## rutile-based superlattice of TiO2 and GeO2 layered parallel to the (001) plane, alternating 7 and 1 cation planes, zero stress
LDA results
remark: not checked against measurements
relative energy vs. 0.875 rutile TiO2 + 0.125 rutile GeO2: 31.3 meV per formula unit